Calculations on V_O with added F near the a-Al<sub>2</sub>O<sub>3</sub>/a-InGaZn<sub>4</sub>O<sub>7</sub> interface (5.2 Å into the amorphous Al2O3 from interface 1) with HSE06 (remark: one site in one model; a nearby site is lower; a lower state of another sort isn't counted; includes a wider rearrangement of the stack; a lower structure may be missing; not checked against measurements) yield a binding energy of F relative to interstitial F at 3.7 Å into the amorphous Al<sub>2</sub>O<sub>3</sub>, positive for bound, E<sub>F</sub> at the a-InGaZn<sub>4</sub>O<sub>7</sub> VBM of 0.85 eV, an E<sub>bind</sub> (> 0 if bound) relative to interstitial F 3.7 Å into amorphous Al<sub>2</sub>O<sub>3</sub>, E<sub>F</sub> at mid-gap (a-InGaZn<sub>4</sub>O<sub>7</sub>) of 1.42 eV and a fluorine binding energy with respect to interstitial F 3.7 Å into amorphous Al<sub>2</sub>O<sub>3</sub> (positive = bound), Fermi level at the conduction-band minimum of amorphous InGaZn<sub>4</sub>O<sub>7</sub> of 1.42 eV.

Calculations on Ni incorporated on the Al sublattice in Ru<sub>2</sub>Al<sub>3</sub> intermetallic (I4/mmm) (the 2a Al site) with r2SCAN (remark: not checked against measurements) yield a formation energy relative to the most stable Ni site in the extreme Ru-rich limit, where a native defect has zero formation energy of 0.30 eV, a formation energy relative to the most stable Ni site in the extreme Al-rich limit, where a native defect has zero formation energy of 3.09 eV and a formation energy relative to the most stable Ni site, at the midpoint of the chemical potential range of 1.32 eV.

With PBEsol, we obtain for Mn diffusion along the Σ9 (221)[1-10] symmetric tilt grain boundary in fcc Cu (remark: the same calculation in r2SCAN missed its lab check) a ΔE<sub>seg</sub> (reference: most stable solute site in bulk Cu, negative = segregation favored) of -0.04 eV.

Calculations on the gas-phase reaction SiCl(CH3)3 + Si(O)(OSiH3)3 → SiCl(CH2)(CH3)2 + Si(OH)(OSiH3)3 (second reactant: a molecular model of a non-bridging oxygen, which is an Si-O radical; surface modeled: silica) with ωB97X-D3(BJ) yield an activation entropy at 298 K and 1 bar relative to the separated reactants on the doublet surface of -209.7 J/(mol K) and a zero-point energy correction to the activation enthalpy from separated reactants (doublet pathway) of -6.2 kJ/mol.